Task: estimate the rev-vdW-DF2 result for CH2CH2OH(ads) on Rh(111) with an initial EtCp coverage of 1.9 per nm² (periodic surface cell of 1.57 square nanometres).
Answer: closest C(ads)–Rh(surf) contact 2.09 Å, closest O(ads)–Rh(surf) contact 2.30 Å, d_max(C-H) within the adsorbate 1.11 Å, C–C bond length in the adsorbate 1.51 Å, C–O bond distance in the adsorbate 1.46 Å and O–H bond distance in the adsorbate 0.98 Å